Computed values

| crystal | case | theory | remark | Ir 4f7/2 core-level binding energy relative to E$_{F}$ (calibrated against one experimental peak) [eV] | Ir 4f7/2 BE shift from the substrate signal [eV] |
|---|---|---|---|---|---|
| bare Ir(111) | surface Ir atom (bonded to 9 Ir, and to Si of the adsorbate; 0.1 Å above the adsorbate-free surface's top heavy atom; one of 2 alike) beside reacted SiH2 (split into SiH (on Ir) and H (on Ir)), coverage 0.98 per nm² | PBEsol ΔSCF on r²SCAN+rVV10 geometries | its lab check passed, but had no case like this; other products may be lower | 60.40 | -0.40 |